First-principles data

formula; symmetry; functional; mixing energy relative to MgSe and MgS in the I4̄3m structure [meV atom⁻¹]
ordered MgSe₀.₇₅S₀.₂₅; R3m; DFT-LDA; 1.392